First-principles data

2H-LiTaSe2 (P63/mmc)
functional: r²SCAN
V/N: 18.1 Å^3/atom